Computed values

According to r²SCAN, Nb4CoGa (P4/mcc) has a smallest cobalt–cobalt separation d_min of 2.53 Å, a smallest gallium–gallium separation d_min of 2.53 Å and a NN Nb–Co separation of 2.58 Å.
According to r²SCAN, Ir₄ScLa₂Sb₃ (P4̄m2) has an absorption cross section per unit volume of a small sphere in water from 400 to 700 nm of 11 μm²/μm³ and an absorption cross section per unit volume of a small sphere in water from 700 to 1350 nm of 5.9 μm²/μm³.
At the r2SCAN+rVV10 level, BaYNiSe3 (Cmcm) shows a NN Ni–Se separation of 2.44 Å, a NN Y–Se separation of 2.80 Å and a NN Ba–Se separation of 3.23 Å.
At the r²SCAN level, Ag₂PdSc (Pmmn) shows a spectral position of the reflectivity minimum of 670 nm and a reflectivity at the dip of 44 %.